Calculations on Mo6CoNiB6 in C2/m with AM05 (remark: doubtful: it includes the strain energy of another functional's geometry) yield a Mo3CoB3–Mo3NiB3 mixing energy (Cmcm endmembers as reference) of -2.538 meV/atom.